Simulation summary

Calculations on the reaction SiCH3* → CH3* + Si* on Si-terminated PtSi(011) (axes b < a < c) with harmonic transition-state theory on rev-vdW-DF2 (remark: this method missed its lab check on barriers) yield a 200 °C forward rate constant, log10(k/s⁻¹) of -1.9, a 300 °C forward rate constant, log10(k/s⁻¹) of 0.7, a 400 °C forward rate constant, log10(k/s⁻¹) of 2.6 and a log10 of the reverse rate coefficient in s⁻¹ per surface site at 300 °C, for unit coverages of the reacting species of -2.3.
With harmonic transition-state theory on optB88-vdW//rev-vdW-DF2, we obtain for Ti(CH3)Cl* dissociation into Ti(CH3)* and Cl* on the Si-terminated C49-TiSi2(021) surface (a < c < b) (remark: the same calculation in rev-vdW-DF2 missed its lab check on barriers) a 200 °C forward rate constant, log10(k/s⁻¹) of 4.8, a 300 °C forward rate constant, log10(k/s⁻¹) of 6.3, a 400 °C forward rate constant, log10(k/s⁻¹) of 7.3 and a log10 of the reverse rate coefficient in s⁻¹ per surface site at 300 °C, for unit coverages of the reacting species of 9.5.
Calculations on the elementary step CHC* + O* → C2* + OH* on Ir(211) with harmonic transition-state theory on optB88-vdW//rev-vdW-DF2 (remark: the same calculation in rev-vdW-DF2 missed its lab check on barriers) yield a log10 of the forward rate coefficient in s⁻¹ per surface site at 200 °C, for unit coverages of the reactants of -10.7, a log10 of the forward rate coefficient in s⁻¹ per surface site at 300 °C, for unit coverages of the reactants of -6.5, a log10 of the forward rate coefficient in s⁻¹ per surface site at 400 °C, for unit coverages of the reactants of -3.5 and a log10 of the reverse rate coefficient in s⁻¹ per surface site at 300 °C, for unit coverages of the reacting species of -2.2.
With harmonic transition-state theory on optB88-vdW//rev-vdW-DF2, we obtain for the surface reaction SiI2CH3(ad) → CH3(ad) + SiI2(ad) on Si-terminated MoSi2(10-11) (hexagonal phase) (remark: the same calculation in rev-vdW-DF2 missed its lab check on barriers; the surface itself rearranges) a 200 °C forward rate constant, log10(k/s⁻¹) of -5.6, a 300 °C forward rate constant, log10(k/s⁻¹) of -2.3, a 400 °C forward rate constant, log10(k/s⁻¹) of 0.1 and a log10 of the reverse rate coefficient in s⁻¹ per surface site at 300 °C, for unit coverages of the reacting species of -5.4.
Calculations on the reaction SiCl4* → SiCl3* + Cl* on Ni/Si-terminated NiSi(111) with harmonic transition-state theory on rev-vdW-DF2 (remark: this method missed its lab check on barriers) yield a 200 °C forward rate constant, log10(k/s⁻¹) of 6.9, a 300 °C forward rate constant, log10(k/s⁻¹) of 7.8, a 400 °C forward rate constant, log10(k/s⁻¹) of 8.5, a log10 of the reverse rate coefficient in s⁻¹ per surface site at 300 °C, for unit coverages of the reacting species of -5.5 and a log10 of the probability of reaction per surface impingement from the gas at 300 °C of -4.7.
With harmonic transition-state theory on optB88-vdW//rev-vdW-DF2, we obtain for cyclo[CH(SiI3)CHCHCHCH](ads) → C5H5(ads) + SiI3(ads) over Si-terminated NiSi2 (111) (remark: the same calculation in rev-vdW-DF2 missed its lab check on barriers; a lower path, on which other bonds change too, may exist) a 200 °C forward rate constant, log10(k/s⁻¹) of 0.1, a 300 °C forward rate constant, log10(k/s⁻¹) of 2.7, a 400 °C forward rate constant, log10(k/s⁻¹) of 4.5, a log10 of the reverse rate coefficient in s⁻¹ per surface site at 300 °C, for unit coverages of the reacting species of -2.5 and a log10 of the probability of reaction per surface impingement from the gas at 300 °C of -1.9.
With harmonic transition-state theory on RPBE//rev-vdW-DF2, we obtain for the reaction Ru(acac)* + H* → Ru* + Hacac* on Ru/Si-terminated CsCl-type RuSi(110) (Hacac: acetylacetone (enol), acac: acetylacetonate) (remark: only an estimate, as no saddle converged) a log10 of the forward rate coefficient in s⁻¹ per surface site at 200 °C, for unit coverages of the reactants of -8.8, a log10 of the forward rate coefficient in s⁻¹ per surface site at 300 °C, for unit coverages of the reactants of -5.1, a log10 of the forward rate coefficient in s⁻¹ per surface site at 400 °C, for unit coverages of the reactants of -2.5 and a log10 of the reverse rate coefficient in s⁻¹ per surface site at 300 °C, for unit coverages of the reacting species of 11.2.
Calculations on the reaction Ru(EtCp)2* → Ru(cyclo[C(CHCH3)CHCHCHCH])(EtCp)* + H* on Ru(0001) precovered with 1.3 (EtCp) per nm² (1.59 nm² cell) with harmonic transition-state theory on optB88-vdW//rev-vdW-DF2 (remark: the same calculation in rev-vdW-DF2 missed its lab check on clean surfaces' barriers; may be too fast, as any rise to the separated fragments isn't counted) yield a 200 °C forward rate constant, log10(k/s⁻¹) of 6.9, a 300 °C forward rate constant, log10(k/s⁻¹) of 8.0 and a 400 °C forward rate constant, log10(k/s⁻¹) of 8.8.
Calculations on the surface reaction Al(N(CH3)2)3(ads) + TiI4(ads) → Al(N(CH3)2)3I(ads) + TiI3(ads) on Al-terminated Al3Ti(110) with harmonic transition-state theory on optB88-vdW//rev-vdW-DF2 (remark: the same calculation in rev-vdW-DF2 missed its lab check on barriers; close to its periodic image, so may depend on the cell's size; only an estimate, as no saddle converged) yield a log10 of the forward rate coefficient in s⁻¹ per surface site at 200 °C, for unit coverages of the reactants of 2.2, a log10 of the forward rate coefficient in s⁻¹ per surface site at 300 °C, for unit coverages of the reactants of 4.1, a log10 of the forward rate coefficient in s⁻¹ per surface site at 400 °C, for unit coverages of the reactants of 5.4 and a log10 of the reverse rate coefficient in s⁻¹ per surface site at 300 °C, for unit coverages of the reacting species of 7.5.
Calculations on the reaction Ta(CH3)3Cl* → Ta(CH3)3* + Cl* on Al-terminated Al3Ta(110) with harmonic transition-state theory on r2SCAN+rVV10//rev-vdW-DF2 (remark: the same calculation in rev-vdW-DF2 missed its lab check on barriers) yield a 200 °C forward rate constant, log10(k/s⁻¹) of 7.4, a 300 °C forward rate constant, log10(k/s⁻¹) of 8.4, a 400 °C forward rate constant, log10(k/s⁻¹) of 9.1 and a log10 of the reverse rate coefficient in s⁻¹ per surface site at 300 °C, for unit coverages of the reacting species of 10.7.
With harmonic transition-state theory on r2SCAN+rVV10//rev-vdW-DF2, we obtain for the reaction CH3CH2CH2CH2* → CH3CH2CH2CH* + H* on Rh(111) (remark: the same calculation in rev-vdW-DF2 missed its lab check on barriers; the slab's lower magnetic state isn't used) a 200 °C forward rate constant, log10(k/s⁻¹) of 10.4, a 300 °C forward rate constant, log10(k/s⁻¹) of 10.9, a 400 °C forward rate constant, log10(k/s⁻¹) of 11.2 and a log10 of the reverse rate coefficient in s⁻¹ per surface site at 300 °C, for unit coverages of the reacting species of 6.7.
With harmonic transition-state theory on optB88-vdW//rev-vdW-DF2, we obtain for the reaction CH2CHCHC* → CHCHCHC* + H* on Ni(111) (remark: the same calculation in rev-vdW-DF2 missed its lab check on barriers) a 200 °C forward rate constant, log10(k/s⁻¹) of 6.6, a 300 °C forward rate constant, log10(k/s⁻¹) of 7.7, a 400 °C forward rate constant, log10(k/s⁻¹) of 8.5 and a log10 of the reverse rate coefficient in s⁻¹ per surface site at 300 °C, for unit coverages of the reacting species of 7.7.